Computed values

Compound, Space group, Method, Result
NiAlGe, #129, DFT-r2SCAN, interband ε2 (0.5 eV) 18; interband ε2 (0.75 eV) 20; interband ε2 (1 eV) 18; interband ε2 (1.25 eV) 14; interband ε2 (1.5 eV) 11; interband ε2 (2 eV) 15
FrCeSe2, #166, r2SCAN+rVV10, largest spin moment within a sphere 1.02 μB
Hf2TiB2, #71, DFT-r2SCAN, states at Fermi level with spin-orbit coupling 0.35 per eV per atom; cohesive energy with spin-orbit coupling 6.42 eV/atom
Ba6Rh2Ag, P-31m, DFT-r2SCAN, hydrostatic bulk modulus 16.8 GPa